DFT results

When an F atom (bonded to Al of the surface; the lower in binding energy of 2 such) of reacted MoF6 (split into F4Mo (on Al and N) and 2 × F (on Al)) on bare AlN(10-10) (coverage 1.08 per nm²) is calculated with HSE06 ΔSCF on r2SCAN+rVV10 geometries (remark: its lab check passed, but had no case like this; other products may be lower), the F 1s binding energy (referenced to the vacuum level of the adsorbate-free surface, calibrated to one measured line) is 688.28 eV. When Cd_Dy in bixbyite dysprosium(III) oxide (at the 8a Wyckoff position, CN = 6 (O), d_avg = 2.28 Å, Δμi = 0 for all exchanged species, referenced to the pure elements) is calculated with HSE06 (remark: the guest's 4f shell is frozen; not checked against measurements), the defect formation energy E^f for a mid-gap Fermi level is 6.74 eV, the thermodynamically stable charge state at EF = E_VBM + Eg/2 is -1 e and the formation energy in the -1 charge state with the Fermi level at the valence band maximum is 9.47 eV.